r²SCAN+rVV10 predicts that a surface O atom (bonded to 3 Al, and to Zr of the adsorbate; 2.4 Å below the adsorbate-free surface's top heavy atom) beside the adsorbed product of the step O-H* + Zr(NMe2)4 → O-Zr(NMe2)3* + HNMe2 on chlorinated α-Al2O3(0001), with 5.1 terminal Cl and 5.1 bridging OH per nm² (coverage 0.73 per nm²) (remark: the product may have lower forms) has a min. O-Al bond distance of 1.76 angstrom, a distance from O to its farthest bonded Al neighbor of 2.27 angstrom and a length of the O-Zr bond to the adsorbed species of 2.48 angstrom.